Simulation summary

formula & system & method & remark & result \\
\hline
monoclinic HfO2(001) after fluorination, with 7.6 F atoms/nm² in bridge sites & surface Hf atom (bonded to 4 O and 2 F, and to O of the adsorbate; 1.1 Å below the adsorbate-free surface's top heavy atom) beside intact adsorbed O3, coverage 0.95 per nm² & PBEsol ΔSCF on r2SCAN+rVV10 geometries & its lab check passed, but had no case like this; one of several forms of this termination; the surface is metastable, as it has a lower form; less sure for a transition metal in a compound & Hf 4f7/2 chemical shift referenced to the substrate's own Hf 4f7/2 line 0.16 eV \\
α-cristobalite SiO2(101) surface with 4.9 single silanol groups/nm² & reaction O-H* + BCl3 + NMe3 → O-BCl2* + NMe3·HCl (first ligand exchange), 1.63 nm² cell & transition-state theory on HSE06-D3(BJ)//r2SCAN+rVV10 with a CCSD(T) cluster correction & r2SCAN+rVV10 missed its lab check on barriers; a higher saddle may lie on the way; other bonds change too & log10(k/s⁻¹) from the adsorbed state at 100 °C 1.6; log10(k/s⁻¹) from the adsorbed state at 200 °C 4.3; log10(k/s⁻¹) from the adsorbed state at 300 °C 6.1; log10(k/s⁻¹) from the adsorbed state at 400 °C 7.4 \\